Calculated properties

In substituting for Ge (4-fold site) in Sn3Ge3N8 (R-3m) (1 in 6) was studied in r2SCAN (remark: doubtful), where its net spin moment of the cell equals 0.990 μB.

The point defect Cl_Se (site 3 of 5) in trigonal ordered WS0.75Se1.25 (P3m1) (1 out of 15) was studied in r²SCAN+D3(BJ) (remark: doubtful), where its net spin moment of the cell equals 0.250 μB and its largest spin moment on one atom equals 0.060 μB.

The point defect Sn_Bi in rhombohedral LuBiAl2O6 (R3) (1 out of 4) was studied in PBE, where its net spin moment of the cell equals 0.999 μB and its largest spin moment on one atom equals 0.341 μB.

The point defect N_O (site 4 of 8) in monoclinic ordered Ta1.5Nb0.5O5 (Cm) (10% N-doped) was studied in PBE, where its net spin moment of the cell equals 1 μB.

Within r2SCAN, the point defect Ti_Ga (site 3 of 6) in monoclinic Ga3AsSb2 (Pm) (1 out of 12) is found to have a net spin moment of the cell of 0.926 μB and a largest spin moment on one atom of 0.735 μB.

Within r2SCAN, the point defect V_Se^{0} in 2H-chromium diselenide (biaxial ε∥ = +1% on (0001), 24 atoms/cell) is found to have a net spin moment of the cell of 18 μB and a largest spin moment on one atom of 2.928 μB.

The point defect O_F in orthorhombic plumbous fluoride (Immm) (6.25% O doping, +1.6% biaxial strain in the (110) plane) was studied in PBE, where its net spin moment of the cell equals 1 μB and its largest spin moment on one atom equals 0.511 μB.

Ge substituting for Ga (site 1 of 4) in Ga4Se3S (P3m1) (1 in 16) was studied in LDA (remark: doubtful: the moment doesn't fit the electron count, so bands are partly filled on this k-mesh), where its net spin moment of the cell equals 0.556 μB and its largest spin moment on one atom equals 0.105 μB.

The point defect Cl_O in tetragonal manganese(IV) oxide (P42nm) (1 out of 24) was studied in PBE (remark: doubtful), where its net spin moment of the cell equals 0.468 μB and its largest spin moment on one atom equals 2.688 μB.

The point defect V_Hf^{0} (site 2 of 2) in trigonal ordered Hf0.75Zr0.25Se2 (P-3m1) (periodic cell with 36 atoms) was studied in r²SCAN+rVV10 (remark: doubtful: the moment doesn't fit the electron count, so bands are partly filled on this k-mesh), where its net spin moment of the cell equals 2.25 μB and its largest spin moment on one atom equals 0.244 μB.

The point defect Ce_La in orthorhombic lanthanum aluminium oxide (Imma) (25% Ce-doped) was studied in HSE03, where its net spin moment of the cell equals 1 μB and its largest spin moment on one atom equals 0.977 μB.

Within TPSS, the point defect Sb_Ge in cubic ordered Si0.875Ge0.125 (P-43m) (1 out of 4) (remark: doubtful) is found to have a net spin moment of the cell of 0.257 μB and a largest spin moment on one atom of 0.005 μB.